Simulation summary

We ran HSE on a Re dopant on a Ti site in antiferrodistortive SrTiO3 (charge 0, spin 3/2, about C4h symmetry) (remark: some of the distortion may be the host's own) and found that its net spin on all the O atoms is 0.65 electrons, its net spin on all the Re atoms is 1.96 electrons, its net spin on all the Sr atoms is 0.02 electrons and its net spin on all the Ti atoms is 0.37 electrons.
We ran r²SCAN on the 14 O atoms (those within 4 Å of the defect) at an O vacancy (charge 0; the missing O was bonded to 2 In, 1 Ga and 1 Zn; nearest metals Zn at 1.5 Å, Ga at 1.7 Å, In at 2.2 Å, In at 2.7 Å and In at 3.2 Å) in amorphous In-Ga-Zn-O (In:Ga:Zn = 3:2:1) (remark: not checked against measurements; a learned potential made the glass) and found that its mean initial-state O 1s binding-energy shift (relative to the same atoms without the defect) is 0.04 eV.
When the reactant complex of the gas-phase abstraction Pt(CH3)2(cod) + NH2 → Pt(CH2)(CH3)(cod) + NH3 (doublet; cod: 1,5-cyclooctadiene) is calculated with PBE0-D3(BJ)//ωB97X-D3(BJ) (remark: not checked against measurements), the enthalpy at 298 K relative to the separated reactants is -33.9 kJ/mol.
We ran RPBE on r2SCAN geometries on Al_i diffusion in orthorhombic Si2 Zr1 (space group No. 63) (cell edges c, a, b in order of increasing length) (remark: not checked against measurements) and found that its migration barrier (within the (010) plane) is 1.35 eV, its upper bound on the migration barrier (in all three dimensions) is 3.25 eV and its solution energy at the highest saddle (against bulk Al) is 3.82 eV.